1. YAu6In in Pmm2, no. 25: PBE formation enthalpy -0.40 eV/atom
2. CaF2·5H2O in P1: r2SCAN formation enthalpy -1.54 eV/atom
3. Cs2Ag2ZrTe4 in C222: HSE06 total magnetic moment per atom 0.00 μB per atom
4. chalcopyrite CdSnAs2 in I-42d: r2SCAN+rVV10 total magnetic moment per atom 0.00 μB per atom
5. La2O(CN2)2 in Pm, no. 6: r2SCAN formation enthalpy -1.40 eV/atom
6. LiFe2Cr3O8 in R3m, no. 160: r2SCAN+U volume 10.3 Å3/atom
7. Sr2HgPb in Fm-3m: HSE06 theoretical minimum direct energy gap 0.35 eV
8. CsLi2FeF6 in Imm2, no. 44, double counting: following, kelvin: 600: PBEsol+DMFT at 600 K, paramagnetic maximum persistent local magnetic moment along one axis in the paramagnetic state (DMFT) 4.8 μ_B, maximum DMFT instantaneous local moment √⟨m_z²⟩ 4.84 μ_B